compound  system  functional  remark  E_seg at the most favorable segregation site, relative to a substitutional site in bulk Mo (negative if bound) [eV]
Au at the Σ19 (116)[1-10] symmetric tilt grain boundary in bcc Mo  one solute atom per 0.61 nm²  PBEsol  the same calculation in r2SCAN missed its lab check  -1.29